Task: estimate the PBEsol result for the Ca5Ag(110) surface (P4/mmm) (5.3 Å thin film).
Answer: work function 2.70 eV

Q: What does optPBE-vdW give for a neutral Hg vacancy (next to 4 Te) in Hg5SSeTe3 (Cm) (30-atom cell) (remark: doubtful)?
A: The total spin moment ms of the cell is 0.085 μB.